Simulation summary

Q: What does PET-OMat-S (machine-learned potential) give for Al2As2Ga2PSb (space group Fmm2)?
A: The E_f is -0.3 eV/atom.